First-principles data

TiCoCuNi (F-43m), on the lattice of TiCoCuAl by DFT-r2SCAN (remark: doubtful) → net magnetic moment 0.28 μB per atom
CrZr2NbN4 (C2/m) by DFT-PBEsol → volume 10.6 Å³ per atom
Fe$_{3}$Co$_{2}$Pt$_{6}$Ni (Amm2), pressurized to 4.5 GPa by PET-OMat-S (machine-learned potential) → volume 12.9 Å³ per atom
HfFe$_{2}$B$_{2}$ (I4/mmm) by DFT-PBEsol → volume 10.1 Å³ per atom